Computed values

| Crystal | Symmetry | Method | Debye characteristic temperature from elastic data [K] |
|---|---|---|---|
| YInN2 | R-3m | PBEsol | 483.9 |